Calculated properties

Task: estimate the HSE06 result for Hg₃STe₂ (P1).
Answer: calculated band gap 1.85 eV

Task: estimate the HSE06 result for Ti₂Cu₃ (P4/nmm) (+2.4% biaxial strain in the (001) plane).
Answer: calculated band gap 0.00 eV